First-principles data

Crystal, Symmetry, Case, Theory, Remark, Result
H interstitial in amorphous In-Sn-Zn-O (In:Sn:Zn = 4:1:1), -, "150-atom cell, configuration 3, Fermi energy at the conduction band edge, ½H2 reference", HISS, a learned potential made the glass; not checked against measurements, "formation energy at the most stable site (charge +1) -1.74 eV; formation energy at the most stable site (charge -1, counting only the hydride at -1) 0.45 eV"
bare (010) β-Ga2O3, -, "B atom (in B2H5; bonded to 4 H and B) of reacted B2H6 (split into B2H5 (on O) and H (on Ga)), areal coverage of 0.73 per square nanometer", HSE06 ΔSCF on r2SCAN+rVV10 geometries, "its lab check passed, but had no case like this; the surface is metastable, as it has a lower form; other products may be lower", "core-level B 1s binding energy (from the vacuum level of the adsorbate-free surface, calibrated to one measured line) 195.33 eV"
hydroxylated monoclinic ZrO2(-111) with 4.5 bridging OH per nm², -, "ordered monolayer of the aminosilane C16H37NSi (O-H* + R-SiMe2(NMe2) → O-SiMe2R* + HNMe2, R = dodecyl), 1-molecule cell, 2.25 molecules/nm²", rev-vdW-DF2, this kind of calculation missed its lab check; such tilts were far too large; includes a rearrangement of the surface, tilt of the tails from the surface normal 66 degrees
α-cristobalite SiO2(101) surface with 4.9 single silanol groups per nm², -, "band of the C-H stretch of CH3 bonded to Mo (one mode per cell) at the reacting site after the step O-MoCl4* + AlMe3 → O-MoMeCl3* + AlMe2Cl (earlier: MoCl5 binds at O-H and loses Cl as HCl), 1.6 nm² surface cell", DFT-PBEsol, not checked against measurements; the product may have lower forms, "infrared intensity (per cell, field normal to the surface) 0.8 km/mol"
amorphous Ta2O5 with 4.7 OH groups/nm², -, "surface Ta atom (bonded to 5 O, and to Cl of the adsorbate; 1.9 Å below the adsorbate-free surface's top heavy atom) beside intact adsorbed HfCl4, areal coverage of 0.79 per square nanometer", HSE06 ΔSCF on r2SCAN+rVV10 geometries, "its lab check passed, but had no case like this; one small patch, and a learned potential made the glass; the surface is metastable, as it has a lower form; less sure for a transition metal in a compound", core-level Ta 4f7/2 binding-energy shift (relative to the substrate's own line) -0.06 eV
polar orthorhombic (Pca21) HfO2 with Sr on 3.12% of the cation sites and compensating vacancies on 1.56% of the O sites, -, "clamped to the polar phase's (001) plane at +2% biaxial strain, in its own lowest orientation, one quasi-random Hf31SrO63 cell", r2SCAN+rVV10, not checked against measurements, energy relative to the polar Pca21 film -16.1 meV per formula unit
amorphous In-Ga-Zn oxide (In:Ga:Zn = 5:1:6), -, "H atom (neighbours Ga at 1.55 Å (which has 3 O); nearest O at 2.59 and 2.76 Å) at an O vacancy holding two H (charge 0; as one H on metal and a hydroxyl; the missing O was bonded to 2 In and 1 Ga; nearest metals Ga at 1.9 Å, In at 2.3 Å, In at 2.5 Å, Zn at 3.2 Å and Zn at 3.8 Å)", DFT-r2SCAN, "such values missed their lab check, which had only other elements; a learned potential made the glass; it may ionize in a larger cell", quadrupole coupling C_Q of ²H 0.079 MHz; field-gradient asymmetry η 0.10
Hf in place of one Mo atom 3.0 Å below the Mo(100) surface, -, -, rev-vdW-DF2, -, height of Hf above the clean surface's top atoms -3.00 Å; displacement of Hf from the lattice site 0.03 Å; distance from Hf to the nearest Mo 2.77 Å; Bader charge of Hf 1.06 e; largest displacement of a host atom 0.07 Å
ordered Hf0.5Zr0.5O2, Pc, "H-W pair (H_i–W_Hf), spin state with total moment 2 μB for defect charge -1 and 1 μB for defect charge -2, metastable form of the defect at charge -1", DFT-r2SCAN, the host also self-traps holes; such values missed their lab check, emission width at 0 K (hole capture at charge -2) 0.46 eV
surface reaction SiBrN(CH3)2_ads → SiN(CH3)2_ads + Br_ads on tetragonal MoSi2(110) terminated by both Mo and Si atoms, -, -, harmonic transition-state theory on rev-vdW-DF2, this method missed its lab check on barriers; the saddle has no imaginary mode on a rigid slab, "log10 of the forward rate constant in s⁻¹ (200 °C) 10.5; log10 of the forward rate constant in s⁻¹ (300 °C) 11.1; log10 of the forward rate constant in s⁻¹ (400 °C) 11.6; log10 of the backward rate constant in s⁻¹ (300 °C, per site at unit coverages) 9.2"
"amorphous multicomponent oxide with In, Ga and Zn cations in a mole ratio of 2:3:1", -, "O atom (neighbours Ga at 1.96 Å (which has 5 O), In at 2.10 Å (6 O), In at 2.28 Å (6 O), In at 2.37 Å (6 O)), defect-free quenched configuration #3, spectral broadening 1 eV, measured ZnO peak used as the energy calibration standard", r2SCAN with half a core hole, such values missed their lab check; a learned potential made the glass, onset of the O K-edge absorption (where the cross-section reaches 0.25 Mb) 531.79 eV; centroid of the O K-edge absorption (over 528 to 548 eV) 538.57 eV; peak energy of the O K-edge absorption (1st of 2 peaks) 533.4 eV; peak energy of the O K-edge absorption (2nd of 2 peaks) 538.4 eV
single layer of NbOI2-type TiOF2, -, structure relaxed starting from a polar configuration, DFT (LDA), the same calculation in r2SCAN+rVV10 missed its lab check; the polar form is unstable; another form is lower than the polar one, polar displacement of the metals along the metal-oxygen chain axis 0.154 Å
"hydroxylated α-Al2O3(1-102) (4.1 terminal OH/nm², 4.1 bridging OH/nm²)", -, "band of the bend of OH bonded to three Al (the highest in wavenumber of 4 such; 2 modes per cell) at the reacting site after the step O-H* + SiMe3(NMe2) → O-SiMe3* + HNMe2, 1.2 nm² surface cell", rev-vdW-DF2, not checked against measurements; the product may have lower forms, "infrared intensity (per cell, field normal to the surface) 5.9 km/mol"
ruthenium (Ru), P63/mmc, "Ti-P pair (Ti on Ru's site and P on Ru's site), cell with 96 lattice sites, actual separation 4.06 Å, nominal site separation 4.27 Å, 3 mutual host neighbours", DFT-r2SCAN, -, change in the relaxation volume on pairing 0.4 Å³; largest displacement of a host atom 0.03 Å; Bader charge of Ti 1.43 e; shortest Ti-Ru distance 2.64 Å; displacement of Ti off the lattice site 0.04 Å; Bader charge of P -0.34 e
isolated Al adatom on Al(111) with 0.25 ML of Mo substituted into the surface layer, -, -, RPBE, the same calculation in r2SCAN+rVV10 missed its lab check on metal adatoms; the added element's arrangement is assumed, adsorption energy from the free atom (negative if bound) -2.502 eV
amorphous Ga-Zn oxide (Ga:Zn = 1:1), -, "O atom (bonded to 2 Ga and 1 Zn; 3.12 Å from the defect) at an O vacancy holding one H (charge +1; as H on metal; the missing O was bonded to 2 Ga and 1 Zn; nearest metals Ga at 1.8 Å, Zn at 2.0 Å, Ga at 3.1 Å, Ga at 3.5 Å and Zn at 3.6 Å)", LAK on r2SCAN geometries, such values missed their lab check; a learned potential made the glass, quadrupole coupling C_Q of ¹⁷O 6.12 MHz